First-principles data

According to v2-sregTM, a Re_{Mo} center in rhombohedral Nb3Mo3AgAl intermetallic (R3, #146) (x_Re = 8.33%) has a density of states within about 0.4 eV of the Fermi level of 1.012 states/eV per atom.

According to r2SCAN, Pb substituting for Sc in AlB2-type ScB2 (P6/mmm) (6.25% Pb) has a density of states within about 0.4 eV of the Fermi level of 0.265 states/eV per atom.

According to r2SCAN, Au at the Co position in CoTa<sub>3</sub> (#223) (1 in 8) has a density of states within about 0.4 eV of the Fermi level of 0.780 states/eV per atom.

At the r2SCAN level, Cd substituting for Cu (site 1 of 4) in Pt4PdCu7 (P-3m1) (3.57% Cd) shows a density of states within about 0.4 eV of the Fermi level of 0.382 states/eV per atom.